DFT (r2SCAN) run on orthorhombic La3RuSn (Pnma) (remark: the crystal is unstable) finished: negative of the reaction energy for H2 uptake = 1.75 eV per molecule
DFT (r2SCAN) run on Ti2SiAs (Cmcm) (remark: the crystal is unstable) finished: negative of the reaction energy for H2 uptake = 0.80 eV per molecule
DFT (r2SCAN) run on rhombohedral Ca2CuSnGeAs (R3m), species: H2 H2O O2 finished: negative of the reaction energy for H2 uptake = 0.67 eV per molecule, first-step H2 uptake by mass = 0.07 %, negative of the reaction energy for H2O uptake = 2.77 eV per molecule, first-step H2O uptake by mass = 1.3 %, negative of the reaction energy for O2 uptake = 10.03 eV per molecule, first-step O2 uptake by mass = 1.3 %